Computed values

Task: estimate the r²SCAN with HSE06's shift result for a-TiO2–Nb2O5 (95.8 mol% TiO2, 4.2 mol% Nb2O5) (remark: a learned potential made the glass).
Answer: calculated Tauc bandgap E_g 3.937 eV and optical constant n at 633 nm 2.436

Task: estimate the r²SCAN with HSE06's shift result for a-Ta2O5–TiO2–Nb2O5–TeO2 (26.5 mol% Ta2O5, 42.6 mol% TiO2, 20.6 mol% Nb2O5, 10.3 mol% TeO2) (remark: a learned potential made the glass).
Answer: calculated Tauc bandgap E_g 4.168 eV and optical constant n at 633 nm 2.155

Task: estimate the r²SCAN with HSE06's shift result for amorphous As39Ge18Te28Se15 (remark: a learned potential made the glass; this method failed a lab check: Tauc gap, between like materials).
Answer: calculated Tauc bandgap E_g 0.906 eV

Q: What does r²SCAN with HSE06's shift give for a-Al0.48La0.34Hf0.18O0.67N0.62 (remark: a learned potential made the glass)?
A: The calculated Tauc bandgap E_g is 3.636 eV and the optical constant n at 633 nm is 2.180.